W on Ga's site with added F near the interface of amorphous SiO2 on amorphous InGaZnO4 (model 2), 2.5 angstroms inside the InGaZnO4 (amorphous) from interface 1 | HISS (remark: one site in one model; shallow levels aren't counted; includes a wider rearrangement of the stack) | equilibrium trap charge state with EF at Ev of a-InGaZnO4: 2 e | stable charge state at the CBM of amorphous InGaZnO4: 1 e